| Crystal | Space group | Case | Theory | Result |
|---|---|---|---|---|
| ordered AlTa$_{0.5}$Nb$_{0.5}$O$_{4}$ | Cm | +1.2% biaxial strain in the (001) plane | PBE | computed band-gap energy 3.6 eV |
| PdNiGeSi | Pmn21 | +1% biaxial strain in the (100) plane, other dimensions held | r2SCAN | density of states N(E) averaged over approximately E$_{F}$ ± 0.2 eV 0.309 states/eV per atom; strain energy per atom 2.803 meV atom⁻¹; average of the two in-plane principal stresses (tension taken as positive) 3.171 GPa |
| ordered Na$_{0.5}$Li$_{0.5}$Ta$_{0.5}$Nb$_{0.5}$O$_{3}$ | R3 | - | MACE-MPA-0 (machine-learned potential) | minimum optical phonon frequency ω$_{min}$ at the Γ point (imaginary modes negative) 131.6 cm⁻¹ |
| W$_{6}$PdZn intermetallic | P4/mmm | -2.4% uniaxial strain along [110] | PBE | cell volume per atom 16 Å3/atom |
| Ni3IrGe2Si2 | I4mm | - | CHGNet 0.3.0 (machine-learned potential) | cell volume per atom 13 Å3/atom |
| TiSiO4 | Cmmm | - | PBEsol | bulk modulus 256 GPa |
| Sc2InN3 | P4/mmm | - | PET-MAD-S 1.6 (machine-learned potential) | stiffness matrix element C44 142.6 GPa; Voigt-Reuss-Hill Poisson ratio ν$_{VRH}$ 0.216; longitudinal acoustic velocity (polycrystalline average) 7.989 km s⁻¹; polycrystalline transverse sound velocity 4.810 km s⁻¹; Debye temperature Θ$_{D}$ from the average sound velocity 696.5 K |
| Si2SnGe | P-4m2 | - | LDA | stiffness matrix element C33 117.8 GPa; stiffness matrix element C44 57.09 GPa; Voigt-Reuss-Hill Poisson ratio ν$_{VRH}$ 0.232; calculated Vickers hardness (empirical relation) 7.007 GPa; longitudinal acoustic velocity (polycrystalline average) 5.547 km s⁻¹; polycrystalline transverse sound velocity 3.277 km s⁻¹ |